Computed values

According to DFT (PBEsol), SnSi4Ge3C2 [Imm2] has an average DOS within approximately ±0.4 eV of the Fermi level of 0.168 states/eV per atom, a highest Γ-point phonon frequency of the simulation cell of 707.2 cm-1 and an excess enthalpy over a mechanical mixture of Imm2 SnSi4Ge5 and Imm2 SnSi4C5 of 254.8 meV/atom.
According to BEEF-vdW, ZrSn4S9Te [P3m1] has an average DOS within approximately ±0.4 eV of the Fermi level of 0.200 states/eV per atom.
At the r2SCAN+SOC level, BiSc3SbTe [C2/c] shows an average DOS within approximately ±0.4 eV of the Fermi level of 0.474 states/eV per atom.
At the MS-PBEl level, Ti4GeSi7 [P4mm] shows an average DOS within approximately ±0.4 eV of the Fermi level of 0.722 states/eV per atom.
At the DFT (PBEsol) level, zinc-blende BiIn shows an average DOS within approximately ±0.4 eV of the Fermi level of 0.137 states/eV per atom and a highest Γ-point phonon frequency of the simulation cell of 141.5 cm-1.
According to DFT (LDA), Hf2Ti3VN6 [P-3m1] has an average DOS within approximately ±0.4 eV of the Fermi level of 0.508 states/eV per atom.
According to DFT (r2SCAN), Ti2Co2NiAl [P2/m] has an average DOS within approximately ±0.4 eV of the Fermi level of 0.804 states/eV per atom.
According to AM05, MgZn2Al3 intermetallic [P2/m] has an average DOS within approximately ±0.4 eV of the Fermi level of 0.344 states/eV per atom.
According to DFT (PBEsol), Ag3SbO4 [P-43n] (uniaxial strain ∥ [110]: +2%, transverse dimensions constant) has an average DOS within approximately ±0.4 eV of the Fermi level of 0.345 states/eV per atom, an elastic strain energy of 0.782 meV/atom and a uniaxial stress σ (positive in tension) of 1.217 GPa.
According to OFR2, VCuAl [P4/nmm] has an average DOS within approximately ±0.4 eV of the Fermi level of 0.563 states/eV per atom.
According to DFT (PBEsol), ThCr2Si2-type Ir2GdSi2 (biaxially strained by -1% in the (001) plane) has an average DOS within approximately ±0.4 eV of the Fermi level of 0.360 states/eV per atom, a highest Γ-point phonon frequency of the simulation cell of 483.2 cm-1, a max. atomic spin moment ms of 7.024 μ_B, an elastic strain energy of 4.233 meV/atom and a direction-averaged in-plane stress σip (positive for tension) of -4.147 GPa.
According to HISS, ZrNb2Pd3Zn6 intermetallic [Imm2] has an average DOS within approximately ±0.4 eV of the Fermi level of 0.262 states/eV per atom.
At the hybrid DFT (HSE06) level, Ni2Li [P-3m1] shows an average DOS within approximately ±0.4 eV of the Fermi level of 0.439 states/eV per atom, a spin polarisation near the Fermi level of -53.67 % and a max. atomic spin moment ms of 0.847 μ_B.
At the DFT (LDA) level, Y6C3Se2S [C2/m] (at 4.5 gigapascals) shows an average DOS within approximately ±0.4 eV of the Fermi level of 0.156 states/eV per atom.
According to hybrid DFT (HSE06), Ta2Ru intermetallic [Fmmm] has an average DOS within approximately ±0.4 eV of the Fermi level of 0.568 states/eV per atom.
According to DFT (PBEsol), Zn3Ag5Al4 intermetallic [Cm] has an average DOS within approximately ±0.4 eV of the Fermi level of 0.193 states/eV per atom, a Hill shear modulus of 50.88 GPa, a polycrystalline Young's modulus (Hill) of 131.5 GPa, a highest Γ-point phonon frequency of the simulation cell of 269.2 cm-1, a Poisson's ratio (Voigt–Reuss–Hill average) of 0.292 and a vL (polycrystal) of 4.806 km/s.
At the hybrid DFT (HSE06) level, In2BN2As [P3m1] shows an average DOS within approximately ±0.4 eV of the Fermi level of 0.100 states/eV per atom.
At the HSEsol level, the copper indium gallium telluride Cu3InGa2Te6 [Cm] shows an average DOS within approximately ±0.4 eV of the Fermi level of 0.059 states/eV per atom and an excess enthalpy over a mechanical mixture of R3m CuGaTe2 and R3m CuInTe2 of -0.620 meV/atom.
According to DFT (PBEsol), Mo2TiSiC2 [P6_3/mmc] has an average DOS within approximately ±0.4 eV of the Fermi level of 0.549 states/eV per atom, a Hill shear modulus of 137.4 GPa, a polycrystalline Young's modulus (Hill) of 350.6 GPa, a C11 of 411.2 GPa, a C12 of 174.7 GPa and a C13 of 195.5 GPa.
According to hybrid DFT (HSE06), Fe3Cd intermetallic [Cmmm] (remark: doubtful: the cells may differ in a second way, such as a distortion that only some of them made, so their differences needn't come from the stated change) has an average DOS within approximately ±0.4 eV of the Fermi level of 0.367 states/eV per atom and a spin polarisation near the Fermi level of -34.72 %.
According to hybrid DFT (HSE06), Nb2VMn3 intermetallic [P4/mmm] has an average DOS within approximately ±0.4 eV of the Fermi level of 0.244 states/eV per atom.
At the rVV10 level, MoNbS2Se2 [Amm2] shows an average DOS within approximately ±0.4 eV of the Fermi level of 0.527 states/eV per atom.
At the DFT (LDA) level, Mg2Sc2Ni intermetallic [Fmmm] shows an average DOS within approximately ±0.4 eV of the Fermi level of 0.710 states/eV per atom.
According to DFT (LDA), Mo2W2Si5Ge3 [I4mm] has an average DOS within approximately ±0.4 eV of the Fermi level of 0.177 states/eV per atom.